Computed values

Rh₃Zn₂Sb(112̄0) surface in P3̄m1, 4.3 Å thin film / HSE / density of states within about 0.2 eV of the Fermi level: 0.446 states/eV per atom
TiV₂C₂(010) surface in Immm, 4.0 Å thin film / GGA-PBEsol / density of states within about 0.2 eV of the Fermi level: 0.831 states/eV per atom
BaSr, (10-10) film, about 11 Å thick / HSE / density of states within about 0.2 eV of the Fermi level: 1.257 states/eV per atom
ordered Hf₀.₈Ti₀.₂C(100) surface in I4/m, 14.4 Å thin film / HSE (remark: doubtful) / density of states within about 0.2 eV of the Fermi level: 0.073 states/eV per atom
Hf₅TiN₅(100) surface in C2/m, 14.1 Å thin film / HSEsol / density of states within about 0.2 eV of the Fermi level: 0.314 states/eV per atom
CoNiGe, film with its surfaces parallel to the (101̄0) planes, with a thickness of about 11 Å, orientation given in the ordered crystal's own axes / LDA / density of states within about 0.2 eV of the Fermi level: 1.121 states/eV per atom / spin polarisation near the Fermi level: -29.58 % / largest spin moment on one atom: 0.987 μB
Pt₄Cu₅Al(100) surface in P1̄, 8.4 Å thin film / r²SCAN+SOC / density of states within about 0.2 eV of the Fermi level: 0.391 states/eV per atom
Zr₃Pt₃ZnAl₂ in Amm2 / HSEsol+SOC / density of states within about 0.2 eV of the Fermi level: 0.398 states/eV per atom
C14 Laves phase CaCd₂(101̄0) surface, 15.4 Å thin film / r²SCAN / density of states within about 0.2 eV of the Fermi level: 0.506 states/eV per atom
In5Sn2 in C2/m, (001) surface, 7.4 Å film / GGA-PBEsol (remark: doubtful) / density of states within about 0.2 eV of the Fermi level: 0.556 states/eV per atom
alpha-TiCu₄(100) surface, 11.6 Å thin film / OFR2 / density of states within about 0.2 eV of the Fermi level: 0.543 states/eV per atom
BaIr2 in P4332, (001) surface, 8.4 Å film / r²SCAN / density of states within about 0.2 eV of the Fermi level: 0.643 states/eV per atom